First-principles data

With GGA-PBEsol, we obtain for the (100) surface plane of InAu3 in Pmmn, no. 59 (t_film = 4.7 Å) an electron work function of 4.7 eV.
With GGA-PBEsol, we obtain for a (001) film of YN (about 7 Å thick, with In for the outermost Y) an electron work function of 4.9 eV.
Calculations on the (100) surface plane of Pt2ThSi2 in P4/nmm, no. 129 (t_film = 8.5 Å) with DFT-LDA yield an electron work function of 4.3 eV.
Calculations on Ga substituting for Ge (site 2 of 2) in a sheet of GeAsSe (1 in 8) with vdW-DF-cx yield an electron work function of 5.7 eV.
Calculations on the (100) surface plane of Ni2Pd2PtFe in C2, no. 5 (t_film = 6.5 Å) with GGA-PBE yield an electron work function of 5.1 eV.
Calculations on the (100) surface plane of CoFe3 in Pmma, no. 51 (t_film = 4.0 Å) with GGA-PBEsol yield an electron work function of 4.9 eV.
Calculations on the (100) surface plane of GaCa in Cmcm, no. 63 (t_film = 3.9 Å) with GGA-PBE yield an electron work function of 2.3 eV.
With GGA-PBEsol, we obtain for the (100) surface plane of rutile-type CrO2 (t_film = 8.8 Å) an electron work function of 6.0 eV.
Calculations on the (110) surface plane of L21 SnFe2Ti (t_film = 6.3 Å) with GGA-PBEsol (remark: doubtful) yield an electron work function of 4.5 eV.
Calculations on the (100) surface plane of Al5Ag in C2/m, no. 12 (t_film = 14.0 Å) with r²SCAN yield an electron work function of 4.1 eV.
With GGA-PBEsol, we obtain for the (11-20) surface of Mo3Ru3Co in R3m (5.4 Å film) an electron work function of 4.4 eV.
Calculations on the (11-20) surface plane of NiPd in R-3m, no. 166 (t_film = 5.3 Å) with DFT-LDA yield an electron work function of 4.9 eV.
Calculations on a (11-20) film of CoNiSi4 (about 9 Å thick ({110} on the underlying cubic axes), with Pt for the outermost Co) with GGA-PBEsol yield an electron work function of 4.9 eV.
With r²SCAN, we obtain for the (110) surface plane of PdZnMg2 in Fm-3m, no. 225 (t_film = 6.9 Å) an electron work function of 4.0 eV.
Calculations on the (111) surface plane of LiPd3 in Pm-3m, no. 221 (t_film = 4.5 Å) with GGA-PBE yield an electron work function of 4.7 eV.
With GGA-PBE, we obtain for the (110) surface plane of rocksalt CdO (t_film = 8.5 Å) an electron work function of 4.8 eV.
With rev-vdW-DF2, we obtain for the (110) surface plane of ordered W0.5Mo0.5Si2 in Cmme, no. 67 (t_film = 7.9 Å) an electron work function of 5.0 eV.
Calculations on the (010) surface plane of MoTi in Cmmm, no. 65 (t_film = 11.6 Å) with GGA-PBEsol yield an electron work function of 4.7 eV.
With GGA-PBEsol, we obtain for the (10-10) surface plane of delta′-NbN in P63/mmc, no. 194 (t_film = 5.1 Å) an electron work function of 3.6 eV. In the lab, NbN (phase not stated) shows a work function of 3.92 eV.
With r²SCAN, we obtain for the (001) surface plane of NbTa2Si6 in C222, no. 21 (t_film = 19.7 Å) an electron work function of 4.2 eV.
Calculations on the (101) surface plane of Cr2BaAs2 in I4/mmm, no. 139 (t_film = 7.6 Å) with GGA-PBEsol (remark: not the ground state) yield an electron work function of 4.1 eV.
Calculations on the (010) surface plane of CuNiCo3 in Imm2, no. 44 (t_film = 3.5 Å) with GGA-PBE yield an electron work function of 4.7 eV.
Calculations on the (010) surface of MnRuP2 in Pmc21 (6.1 Å film) with r²SCAN+rVV10 (remark: doubtful) yield an electron work function of 4.3 eV.
Calculations on the (110) surface plane of VN in F-43m, no. 216 (t_film = 7.7 Å) with GGA-PBEsol yield an electron work function of 4.5 eV. In experiments on VN (Fm-3m), the work function is 3.56 eV.